PBE0-D3(BJ)//ωB97X-D3(BJ) predicts that the dissociative (e,2e) reaction of gas-phase IrCl leading to Cl⁺ and atomic Ir (remark: not checked against measurements) has a thermodynamic threshold energy at 0 K of 16.46 eV.